crystal & symmetry & system & method & remark & result \\
\hline
BO_ads on molybdenum (321) & - & - & rev-vdW-DF2 & - & closest B(ads)–Mo(surf) contact 2.29 Å; closest O(ads)–Mo(surf) contact 2.14 Å; B–O bond length in the adsorbate 1.38 Å \\
single layer of SnS-type GeS & - & at -2% strain along the armchair axis with the other axis held, in a form with the polar displacement turned along the zigzag axis, on the polar form's lattice & PBEsol & not checked against measurements & total-energy difference E − E(polar) 54.09 meV per 4-atom cell \\
bare Ru(0001) & - & reaction Ti(NMe2)4 → C8H23N4Ti* + H* (by C-H scission; Ti(NMe2)4 = tetrakis(dimethylamido)titanium) at a full inhibitor layer of butanethiol (bound by BuSH → C4H9S* + ½ H2; 5.7 per nm²), less one molecule per cell,, 1.57 nm² cell, gas at 10 Pa & transition-state theory on optB88-vdW//r2SCAN+rVV10 & not checked against measurements; an unconfirmed saddle; with estimated vibrations & Arrhenius activation energy at 250 °C, relative to the adsorbed state 2.04 eV; log10 k$_{fwd}$ (k$_{fwd}$ in s⁻¹, adsorbed reactant) at 250 °C -11.5; log10 of the reactive sticking coefficient at 250 °C -23.2 \\
zinc blende Ge$_{0.5}$Si$_{0.5}$ & F-43m & B at an interstitial site (B$_\text{i}$), modeled as ordered, q = +1 defects at 1E20/cm³, no phonon scattering by electrons or holes & PBEsol (partly with r2SCAN force constants) + T-matrix and Boltzmann transport & the same calculation in r2SCAN missed its lab check on dopants that give free carriers; from a small supercell, whose images affect the defect strongly; the real, disordered material conducts heat much less well & decrease in the lattice contribution to the thermal conductivity at 300 K 35 %; extra thermal resistivity at T = 300 K 5.0 m K/kW \\
MgAl2O4 spinel & Fd-3m & interstitial Cu, in the growth that favours it most, with chemical potentials relative to the elements of 0 eV for Cu & r2SCAN with HSE06 band edges & a lower state may be missing; not checked against measurements & defect formation energy at the valence band maximum (q = +2) -1.25 eV; defect formation energy at the valence band maximum (q = +1) 1.12 eV; defect formation energy at the valence band maximum (q = -1) 14.26 eV; E$_{form}$ (E$_{F}$ at midgap) 4.72 eV \\
ordered In$_{0.75}$Al$_{0.25}$As & P-43m & Cl at an interstitial site (Cl$_\text{i}$), chemically ordered alloy & r2SCAN+rVV10 & - & r$_{min}$(Cl–Al), charge state q = +1 2.25 Å; r$_{min}$(Cl–Al), charge state q = -1 2.31 Å \\
the gas-phase dissociative ionization e⁻ + SiMe3(OtBu) → SiMe2(OtBu) + CH3⁺ + 2 e⁻ & - & - & B2GP-PLYP-D3(BJ)//ωB97X-D3(BJ) & not checked against measurements & thermochemical threshold E$_{th}$(0 K) 13.63 eV \\
splitting of a free SiHF$_{2}$Cl molecule into neutral SiF$_{2}$Cl and H fragments & - & - & B2GP-PLYP-D3(BJ)//ωB97X-D3(BJ) & not checked against measurements & bond dissociation energy at 0 K 4.05 eV \\
elementary step Mo(HF)NF$_{2}$* → MoNF$_{2}$* + HF* on the Mo/N termination of β-Mo$_{2}$N(001) & - & - & rev-vdW-DF2 & this method puts whole depositions too far uphill & reaction energy at infinite separation of the adsorbed species 0.12 eV \\
zinc blende aluminum phosphide & - & calculated under the RTA at a temperature of 300 K & HSE06 (partly with r2SCAN force constants) + Boltzmann transport (3- and 4-phonon and isotope scattering) & - & phonon mean free path at 10% cumulative thermal conductivity 45 nm; phonon mean free path at 50% cumulative thermal conductivity 210 nm; phonon mean free path at 90% cumulative thermal conductivity 2300 nm \\
In-Ga-Zn oxide (amorphous, 3:2:1 metal atomic ratio) & - & O atom (neighbours Ga at 1.84 Å (which has 4 O), Ga at 2.10 Å (5 O), In at 2.26 Å (5 O), In at 2.43 Å (6 O); 3.83 Å from the defect) at an O vacancy holding one H (charge +1; as H on metal; the missing O was bonded to 2 In and 1 Zn; nearest metals In at 1.9 Å, Zn at 2.3 Å, In at 2.6 Å, Ga at 2.9 Å and Ga at 3.3 Å) & r²SCAN & such values missed their lab check; a learned potential made the glass; includes a lasting rearrangement of the glass & ¹⁷O quadrupole coupling C_Q (eQV_zz/h) 1.59 MHz; asymmetry parameter of the nuclear quadrupole interaction 0.55 \\
gaseous AuCl(CO) & - & name: carbonylchlorogold & binary-encounter-Bethe (BEB) theory on Hartree-Fock orbitals with an ωB97M-V threshold & not checked against measurements; Hartree-Fock's electronic state may differ from DFT's & total EI cross section (100 eV) 10.8 Å²; total EI cross section (200 eV) 8.92 Å²; total EI cross section (500 eV) 5.42 Å²; total EI cross section (1000 eV) 3.34 Å² \\